crystal  space group  case  functional  remark  result
reaction AsH(NH2)(g) + e⁻ → AsH⁺(g) + NH2⁻(g) + e⁻  -  -  B2GP-PLYP-D3(BJ)//ωB97X-D3(BJ)  not checked against measurements  Eth (thermochemical, 0 K) 11.55 eV
4H-SiC  P63mc  interstitial Pt, net spin 0 μB at charge 0 and 1 μB at charge -1  DFT-r2SCAN  this method missed its lab check  charge-state transition level (0/1−) referenced to the VBM 2.33 eV; charge-state transition level (0/1−) under the CBM 0.28 eV
c-[C(CHCH3)CHCHCHCHCH]* + O* → c-[C(CHCH2)CHCHCHCHCH]* + OH* on Ru(10-11)  -  -  harmonic transition-state theory on RPBE//rev-vdW-DF2  -  log10(kf/s⁻¹) at 200 °C, per site at unit coverages -1.2; log10(kf/s⁻¹) at 300 °C, per site at unit coverages 1.2; log10(kf/s⁻¹) at 400 °C, per site at unit coverages 3.0; log10 of the site-normalized backward rate constant in s⁻¹ at unit coverages, 300 °C 3.5
Os  P63/mmc  free-standing 0.86 nm thick (0001) film, 4 atomic layers, 300 K, current along [1-100]  PBEsol + non-self-consistent spin-orbit coupling on rescaled r²SCAN geometries  not checked against measurements  Sharvin conductance per width GSh/W at a Fermi-level offset of -0.2 eV 16.7 G₀/nm; Sharvin conductance per width GSh/W at a Fermi-level offset of -0.1 eV 16.2 G₀/nm; Sharvin conductance per width GSh/W at a Fermi-level offset of +0.1 eV 15.8 G₀/nm; Sharvin conductance per width GSh/W at a Fermi-level offset of +0.2 eV 15.7 G₀/nm
SiO2 (amorphous, surface OH: 4.1 nm⁻²)  -  band of the scissor of CH2 bonded to C and Si (one mode per cell) at the reacting site after the step O-H* + Si(nPr)Cl3 → O-Si(nPr)Cl2* + HCl, A_cell = 1.5 nm²  DFT-PBEsol  not checked against measurements; one small patch, and a learned potential made the glass; the product may have lower forms; rough, from few k-points  infrared band strength per cell, summed over the two in-plane axes 7.9 km/mol
bare TiN(100)  -  reaction [C5H7O2]* + WCl5 → Cl* + [C5H7O2]WCl4* at a full inhibitor layer of acetylacetone (enol) (bound by Hacac → C5H7O2* + ½ H2; 3.4 per nm²), 1.78 nm² cell, gas at 10 Pa  transition-state theory on r²SCAN+rVV10  not checked against measurements; each molecule is taken to wait as the bound ion; other bonds change too; with estimated vibrations  log10 of the reverse rate constant in s⁻¹ at 400 °C 1.5
interstitial Ga in H-free amorphous SiOC at 9% C  -  charge state 0, averaged over the lowest-energy site in each cell  PBEsol on r²SCAN geometries  not checked against measurements; the glass is a bond-switching model  solution energy relative to bulk Ga 1.73 eV; solution energy referenced to the isolated Ga atom -1.34 eV
pair of neutral Rh and Cs atoms in vacuum  -  most stable electronic state found, E = 0 for the dissociated atoms  scalar-relativistic CCSD(T)  not checked against measurements  V(r = 0.8 Å) 685.1 eV; V(r = 1 Å) 276.0 eV; V(r = 1.1 Å) 173.5 eV; V(r = 1.2 Å) 108.9 eV; V(r = 1.3 Å) 68.26 eV; V(r = 1.4 Å) 42.51 eV
the aqueous cleavage of the Ge-O bond of Ge(OH)2F-OGe(OH)3 (a cluster model of GeO2) by H2O2 (keeping its O-O bond)  -  3 further explicit waters, etchant at 1 mol/L, associative path  ωB97M-V/SMD//B3LYP-D4  this method missed its lab check  electronic energy of the exit-channel complex relative to the separated-reactant asymptote -44.5 kJ/mol
low-density non-crystalline InGaZnO4 (mass density 5.53 g/cm³)  -  O atom (of a hydroxyl; neighbours Ga at 2.12 Å (which has 5 O), In at 2.23 Å (6 O), In at 2.27 Å (5 O); H at 0.964 Å; 0.96 Å from the defect) at interstitial H (charge +1; as a hydroxyl; nearest metals In at 2.6 Å, Ga at 2.6 Å, In at 3.0 Å, Ga at 3.0 Å and Zn at 3.5 Å), spectrum broadened by 1 eV, photon energies calibrated using the experimental ZnO peak  r²SCAN with a full core hole  such values missed their lab check; a learned potential made the glass; includes a lasting rearrangement of the glass  O K-edge XANES onset energy at σ = 0.25 Mb 533.25 eV; intensity-weighted mean energy of the O K-edge absorption (528–548 eV) 539.46 eV; O K-edge XANES peak energy (peak 1 of 2) 535.1 eV; photon energy of O K-edge absorption peak 2 of 2 541.1 eV
Si dangling bond (backed by two N and one O) with added F near the interface of Si4O5N2 on Si(001)  -  d_int = 4.1 Å (in a-Si4O5N2, from interface #1)  HISS  one site in one model; shallow levels aren't counted; a lower structure may be missing  stable charge state throughout the Si band gap 0.00 e
CO adsorbed on Co/Si-terminated CoSi(100)  -  lateral cell area: 1.17 nm²  rev-vdW-DF2  not checked against measurements  average binding energy per adsorbate at 11.9 per nm², with negative meaning bound -1.06 eV
hexagonal La2O3  -  vacancy-assisted diffusion of substitutional B on La sites, path: the lowest for long-range travel within one plane, charge -3  DFT-r2SCAN  a rival form or path lies close; not checked against measurements  activation volume for migration (positive when the barrier increases with pressure) -2.4 Å³; dE_m/dε for in-plane biaxial strain, (001) plane (ε > 0 in tension) 228 meV/%; smallest signed change in migration barrier per unit tensile strain over all orientations, uniaxial stress along [100] 32 meV/%; upper limit over orientations of the slope of hopping barrier versus tensile strain, uniaxial loading along [100] 60 meV/%
Ca-Ti co-doped wurtzite GaN with 8.33% Ca and 8.33% Ti on the cation sites  -  0 GPa, one Ga40Ca4Ti4N48 quasirandom supercell, spatially uniform +P to −P switching through P6_3/mmc  r²SCAN+rVV10  this method missed its lab check; real films switch at far lower fields  Ec (intrinsic, max. path slope, forward) 33.3 MV/cm; intrinsic Ec from the steepest slope of the path (backward) 32.2 MV/cm
one In atom on a free-standing 1H-WSe2 monolayer with a top-bottom Se vacancy pair at the closest possible separation  -  -  rev-vdW-DF2 on r²SCAN+rVV10 geometries  the same calculation in r2SCAN+rVV10 missed its lab check; the saddle is unconfirmed  energy of the transition state for crossing the sheet, with the free atom as zero 1.19 eV; ETS for penetration vs. adatom on the pristine sheet 1.90 eV
the gas-phase dissociative electron attachment e⁻ + Hf(SH) → Hf + SH⁻  -  -  PBE0-D3(BJ)//ωB97X-D3(BJ)  not checked against measurements; an atom's spin-orbit lowering may be too small; the neutral has a lower form  Eth (thermochemical, 0 K) 1.60 eV
Si  -  Ga substitutional complexed with a Zn substitutional, charge 0, spin 1/2, about Cs symmetry, nucleus: Si with 4 Si at 2.36 to 2.37 Å, 3.82 Å from the atom with the most spin, mean of 2 alike  r²SCAN on HSE06 geometries  probably depends on the cell's size  local spin population from Voronoi analysis 0.017 electrons
clean Cu(111)  -  inhibitor layer of benzoic acid (bound by PhCOOH → C7H5O2* + ½ H2), A = 1.48 nm², θ = 0.7 molecules nm⁻²  r²SCAN+rVV10  -  A_vdW/A_surface, with A_vdW the area covered by the molecules' van der Waals spheres 0.13; diameter of the largest gap in the layer 9.9 angstrom; mean height of the topmost atoms of the molecules above the surface 8.0 angstrom
hydrogen interstitial defect in a-In-Zn-O, In/Zn = 1/1  -  per-site values, averaged  HISS  a learned potential made the glass; not checked against measurements; only 6 of 28 sites gave a value; in r2SCAN it would probably ionise first at some sites; a larger cell would probably lower r2SCAN's barrier at most sites  minimum one-step migration barrier of H from a metal cation to a lattice oxygen, giving OH, in the -1 charge state 1.07 eV
second transition state in the aqueous cleavage of the Ge-O bond of Ge(OH)3-OSiH3 (a cluster model of SiGe's oxide) by HF  -  3 further explicit waters, etchant at 1 mol/L, associative path; at this point: H transfer  B3LYP-D4/C-PCM  -  length of the Ge–O bond to the leaving group 1.946 angstrom; unsigned wavenumber of the imaginary mode 477 cm-1
the reaction Ti(CH3CH(CH3)O)4(g) + 2 SiCl4(g) + 2 H2(g) → TiSi2(s) + 4 CH3C(CH3)O(g) + 8 HCl(g)  -  -  rev-vdW-DF2  this method missed its lab check, putting depositions too far uphill  electronic energy change of the reaction, ΔE 11.46 eV; free energy change of the reaction at 200 °C, 1 bar of each gas 5.42 eV; free energy change of the reaction at 300 °C, 1 bar of each gas 4.31 eV; free energy change of the reaction at 400 °C, 1 bar of each gas 3.20 eV
clean Pt(111)  -  MoCl5 adsorbed on a full inhibitor layer of bis(dimethylamino)dimethylsilane (bound by SiMe2(NMe2)2 → SiC6H17N2* + ½ H2; 1.2 per nm²), less one molecule per cell,, slab cell with a surface area of 1.67 nm²  transition-state theory on optB88-vdW//r²SCAN+rVV10  not checked against measurements; its electronic state is in doubt; with estimated vibrations  kB T² d ln k_des/dT for molecular desorption at 400 °C 2.83 eV; log10 of the molecular desorption rate constant in s⁻¹ at 250 °C -9.1; log10 of the molecular desorption rate constant in s⁻¹ at 400 °C -3.0; log10 of the molecular desorption rate constant in s⁻¹ at 550 °C 0.8
an isolated pair of neutral P and Ru atoms  -  lowest electronic state found, classical scattering by the repulsive part of the potential, by centre-of-mass energy  scalar-relativistic CCSD(T)  not checked against measurements  σm at 100 eV 3.64 Å²; σm at 300 eV 2.29 Å²; σm at 1000 eV 1.16 Å²; σm at 3000 eV 0.561 Å²
the reaction C6H6* → cyclo[CCHCHCHCHCH]* + H* on Al-terminated γ-TiAl(110)  -  -  RPBE//rev-vdW-DF2  not checked against measurements  reaction energy with each species adsorbed separately 0.35 eV
Ta(CH3)2* + H* -> Ta(CH3)* + CH4* step on the Al-terminated Al3Ta(110) slab  -  -  harmonic transition-state theory on RPBE//rev-vdW-DF2  a lower minimum lies just before the saddle  log10(kf/s⁻¹) at 200 °C, per site at unit coverages 4.6; log10(kf/s⁻¹) at 300 °C, per site at unit coverages 6.0; log10(kf/s⁻¹) at 400 °C, per site at unit coverages 6.9
hydrogenated amorphous silicon carbonitride (SiCN:H) with 21% H (modelled as Si46N32C26H28)  -  reaction Si-N + NH3 → Si-NH2 + H-N of one molecule with one Si-N bond, at one 1.84 Å bond picked for a low transition state, with the attacked Si bonded to 1 N and 3 C, and the leaving N to 3 Si at angles of 84° and 132° to the bond  transition-state theory on r²SCAN+rVV10  not checked against measurements; the glass is a bond-switching model; this glass's gap and easiest reactions may be those of defects; may be several orders of magnitude too high; rough, as the saddle's unstable mode wasn't resolved; no tunnelling or back reaction  log10(k/s⁻¹) at 25 °C, with the molecule already next to the bond 8.1; log10 of the number of reactions per bond per second at 25 °C when equilibrated with the gas at 1 bar 3.9
wurtzite ZnO  P63mc  F on O's site next to Li on Zn's site, charge 0, atom: Li with 3 O at 1.92 to 1.93 Å and 1 F at 2.12 Å, part of the defect  DFT-r2SCAN  -  QTAIM atomic charge of Li in the ground state 0.86 e
short-circuited thin-film capacitor of (001)-oriented P4mm BaTiO3 contacted by the IrO2 planes of two SrIrO3(001) electrodes  -  tFE = 17 cation layers, BaO-terminated, cubic perovskite SrIrO3 strained to the FE lattice, sharp interfaces, single domain  r²SCAN+rVV10  not checked against measurements  minimum principal strain of the electrode matched to the film (tensile positive) 0.1 %; highest eigenvalue of the in-plane strain tensor of the electrode matched to the film (tension positive) 0.1 %
slab model of the monoclinic Hf0.5Zr0.5O2 (100) surface (P21/c, free-standing, 6 cation layers)  -  alternate-plane Hf/Zr ordering, 2 O_ads (peroxo) per 27 Å² on each side  r²SCAN+rVV10  not checked against measurements; the k-mesh can miss a band edge  mean ionization potential (IP) of the top and bottom surfaces 7.95 eV; electron affinity referenced to the mean vacuum level of the two surfaces 4.80 eV; calculated energy band gap (counting any surface states) 3.15 eV
zinc-blende Al0.75Sc0.25N doped with 6.25% Ca on the cation sublattice and compensated by 2.08% vacancies on the N sublattice  -  cell and ions relaxed to zero stress, single Al33Sc12Ca3N47 SQS cell  r²SCAN+rVV10  -  ECN of Al 4.0; mean bond length at Al sites 1.911 angstrom; ECN of Sc 3.9; mean bond length at Sc sites 2.067 angstrom; ECN of Ca 3.3; mean bond length at Ca sites 2.252 angstrom
gas-phase reaction SeH(SiH3) → SeH + SiH3  -  -  a collision-limit estimate on r²SCAN-D4//PBE0-D3(BJ)  not checked against measurements  log10 of an upper bound on the high-pressure rate constant in s⁻¹ at 200 °C -16.8; log10 of an upper bound on the high-pressure rate constant in s⁻¹ at 300 °C -11.0; log10 of an upper bound on the high-pressure rate constant in s⁻¹ at 400 °C -6.9
gas-phase ion-pair formation e⁻ + In(EtCp)Me2 → In(EtCp)Me⁺ + CH3⁻ + e⁻  -  -  r²SCAN-D4//ωB97X-D3(BJ)  not checked against measurements  Eth (thermochemical, 0 K) 8.20 eV